Simulation summary

Task: estimate the PBEsol result for HfO2:In (Pca2₁, 18.8% cation-site substitution, 4.69% of O sites vacant for charge balance) (stress-free, one quasi-random Hf26In6O61 cell).
Answer: mean static relative permittivity at constant strain 24.4, ε11^S (static, a = long axis) 21.2, static dielectric constant along b at fixed strain 24.2 and ε33^S (static, polar axis c) 27.8

Task: estimate the HSE06 result for Lu+Ta co-substituted HfO2 with the tetragonal P42/nmc structure (cation-site fractions: 3.12% Lu, 3.12% Ta) (stress-free, one quasi-random Hf30LuTaO64 cell) (remark: the same calculation in r2SCAN+rVV10 missed its lab check; the tetragonal cell is distorted, and is tetragonal only on average; the cell is held, and may deform if free; functionals disagree widely).
Answer: mean static relative permittivity at constant strain 32.0, smallest principal static relative permittivity, strain-clamped 18.9, middle principal static relative permittivity at fixed strain 31.7 and maximum principal static dielectric constant, strain-clamped 45.4

Q: What does LDA give for Hf0.5Zr0.5O2:Sr (6.25 cat%) in the monoclinic P21/c phase with compensating V_O on 3.12% of sites (stress-free, one quasi-random Hf15Zr15Sr2O62 cell)?
A: The mean static relative permittivity at constant strain is 18.4, the smallest principal static relative permittivity, strain-clamped is 15.3, the middle principal static relative permittivity at fixed strain is 19.4 and the maximum principal static dielectric constant, strain-clamped is 20.4.

Q: What does r2SCAN give for ZrO2 in the tetragonal P42/nmc structure with Ca replacing 3.12% of the cations, charge-balanced by vacancies on 1.56% of the O sites (clamped to the polar phase's (001) plane at -3% biaxial strain, in its own lowest orientation, one quasi-random Zr31CaO63 cell) (remark: the same calculation in r2SCAN+rVV10 missed its lab check)?
A: The mean static relative permittivity at constant strain is 41.5, the through-thickness static dielectric constant κ at constant strain, for a film with its fourfold axis along the normal is 18.9, the smallest principal static relative permittivity, strain-clamped is 18.9, the middle principal static relative permittivity at fixed strain is 46.4 and the maximum principal static dielectric constant, strain-clamped is 59.1.

Task: estimate the r2SCAN result for tetragonal (P42/nmc) HfO2 with Lu on 6.25% of the cation sites and compensating vacancies on 1.56% of the O sites (stress-free, one quasi-random Hf30Lu2O63 cell) (remark: the same calculation in r2SCAN+rVV10 missed its lab check; the tetragonal cell is distorted, and is tetragonal only on average; functionals disagree widely).
Answer: mean static relative permittivity at constant strain 37.2, smallest principal static relative permittivity, strain-clamped 20.1, middle principal static relative permittivity at fixed strain 37.8 and maximum principal static dielectric constant, strain-clamped 53.6

Q: What does HSE06 give for ZrO2:Ba (Pca2₁, 9.38% cation-site substitution, 4.69% of O sites vacant for charge balance) (stress-free, one quasi-random Zr29Ba3O61 cell) (remark: the polar phase is strongly distorted)?
A: The mean static relative permittivity at constant strain is 28.0, the ε11^S (static, a = long axis) is 25.6, the static dielectric constant along b at fixed strain is 28.0 and the ε33^S (static, polar axis c) is 30.5.

Task: estimate the LDA result for monoclinic HfO2 (P21/c) alloyed with Sn at 18.8% of the metal sites (stress-free, one quasi-random Hf26Sn6O64 cell).
Answer: mean static relative permittivity at constant strain 17.4, smallest principal static relative permittivity, strain-clamped 14.3, middle principal static relative permittivity at fixed strain 17.9 and maximum principal static dielectric constant, strain-clamped 20.0

Q: What does LDA give for a periodic stack of TiO2 and HfO2 (110) layers sharing one rutile lattice (2 and 1 cation planes in turn, stress-free, space group P-1, the ideal rutile cell's axes a ≤ b, single domain at 0 K and fixed strain) (remark: the same calculation in r2SCAN+rVV10 missed its lab check; the rutile cell can't hold a distortion that may lower it; undoped rutile TiO2 comes out much too soft)?
A: The mean static dielectric constant ε0 is 86.2, the static dielectric constant along the stacking direction is 66.4, the static dielectric constant along a is 50.7, the static permittivity in the b direction is 53.7 and the c-axis static dielectric constant is 154.

Q: What does PBEsol give for Lu-Ta co-doped m-Hf0.5Zr0.5O2 (P21/c), 6.25 cat% Lu and 6.25 cat% Ta (stress-free, one quasi-random Hf14Zr14Lu2Ta2O64 cell)?
A: The mean static relative permittivity at constant strain is 19.7, the smallest principal static relative permittivity, strain-clamped is 16.1, the middle principal static relative permittivity at fixed strain is 20.6 and the maximum principal static dielectric constant, strain-clamped is 22.6.

Task: estimate the HSE06 result for Ce-substituted Pca2₁ Hf0.25Zr0.75O2, 6.25% of cation sites (stress-free, one quasi-random Zr23Hf7Ce2O64 cell).
Answer: mean static relative permittivity at constant strain 25.0, ε11^S (static, a = long axis) 21.3, static dielectric constant along b at fixed strain 26.8 and ε33^S (static, polar axis c) 27.1

Task: estimate the PBEsol result for monoclinic (P21/c) Hf0.5Zr0.5O2 with uncompensated vacancies on 1.56% of the O sites (clamped to the polar phase's (001) plane at -2% biaxial strain, in its own lowest orientation, one quasi-random Hf16Zr16O63 cell) (remark: not checked against measurements).
Answer: mean static relative permittivity at constant strain 18.5, static permittivity normal to the film at fixed strain, with its long axis along the film's normal and its twofold axis in the film's plane 15.6, mean optical dielectric constant 5.37, smallest principal static relative permittivity, strain-clamped 15.3, middle principal static relative permittivity at fixed strain 19.4 and maximum principal static dielectric constant, strain-clamped 20.8

Q: What does LDA give for HfO2:Mg (Pca2₁, 3.12% cation-site substitution, 1.56% of O sites vacant for charge balance) ((001) film at -3% biaxial strain, one quasi-random Hf31MgO63 cell) (remark: not checked against measurements)?
A: The mean static relative permittivity at constant strain is 19.6, the static relative permittivity εr along the film normal at constant strain is 21.2, the mean optical dielectric constant is 5.11, the ε11^S (static, a = long axis) is 17.2, the static dielectric constant along b at fixed strain is 20.3 and the ε33^S (static, polar axis c) is 21.2.